Compound & Space group & Case & Theory & Remark & Result \\
\hline
InGa3S4Te2 & Cm & - & DFT (LDA) & doubtful & reciprocal of the direction-averaged inverse hole effective mass 1.798 mₑ \\
PTa & No. 109 & under biaxial strain of -0.8% in the (001) plane & hybrid DFT (HSE06) & - & strain energy per atom 2.953 meV/atom; average of the two in-plane principal stresses (tension taken as positive) -3.798 GPa \\
AgSiY & No. 186 & - & DFT (r2SCAN) & - & cell volume per atom 20.5 Å³ per atom \\
MoRuTaV & No. 99 & (100) biaxial strain, ε_∥ = +1.5%, ε_⊥ = 0 & DFT (r2SCAN) & - & nearest-neighbor distance averaged over all atoms 2.688 Å; minimum first-shell distance around V 2.649 Å; longest V–X distance (X = first-shell neighbor) 2.726 Å \\
Co3HfIn3Ir3Lu2 & No. 44 & - & DFT (r2SCAN) & not the ground state & calculated bandgap energy 0.00 eV \\
GaLiSe4Si & No. 82 & - & PET-OMAD-S (machine-learned potential) & - & cell volume per atom 24.1 Å³ per atom \\
CoO2Pt delafossite & - & under biaxial strain of +3% in the (10-10) plane & DFT (r2SCAN) & - & lowest optical-branch frequency at the BZ center (negative for an imaginary mode) 156.4 1/cm \\
Cd3HgSe3Te3Zn2 & No. 8 & - & DFT-PBEsol & doubtful: the gap is so narrow that the bands may be inverted & reciprocal of the direction-averaged inverse hole effective mass 0.087 mₑ \\
Cd5Pt & No. 65 & - & DFT-PBEsol & - & B_0 93 GPa \\
H2SSr2 & No. 139 & - & DFT (r2SCAN) & - & cell volume per atom 19.0 Å³ per atom \\
Ir2NiSi3Ti3 & No. 189 & - & r2SCAN+rVV10 & - & E_f -0.82 eV atom⁻¹ \\
Ga2Ti5W & No. 139 & - & DFT (r2SCAN) & doubtful & electron-phonon resistivity at 300 K 86.0 μΩ-cm \\